DFT results

We ran HSE06 on r2SCAN geometries on a Ga atom (bonded to 4 O; 3.96 Å from the defect) at an O vacancy (charge +2; the missing O was bonded to 2 In, 1 Ga and 1 Zn; nearest metals Zn at 2.2 Å, In at 2.5 Å, In at 2.6 Å, Ga at 3.0 Å and Ga at 3.3 Å) in amorphous InGaZnO4 of low density (5.53 g/cm³) (remark: such values missed their lab check; a learned potential made the glass; includes a lasting rearrangement of the glass) and found that its C_Q (e²qQ/h) of ⁷¹Ga is -18.6 MHz.